| Compound | Symmetry | Case | Theory | Surface energy per unit area [J m-2] |
|---|---|---|---|---|
| Ti4WIr3 | I4/mmm | (114) surface | DFT (r2SCAN) | 2.49 |
| KTa2Te4 | #12 | (4 0 -1)-oriented surface | DFT (r2SCAN) | 0.23 |
| Nb3Al2N | P4132 | (520) surface | DFT (r2SCAN) | 2.42 |
| Co7PdSi16 | #225 | (1 1 1)-oriented surface, spin-restricted | DFT (r2SCAN) | 1.54 |